First-principles data

WC predicts that triclinic V$_{2}$Al$_{2}$Zn (space group #2) (remark: doubtful: it includes the strain energy of another functional's geometry) has an energy of mixing from V2Al3 and V2Zn3 in the C2/m structure of 21.9 meV/atom.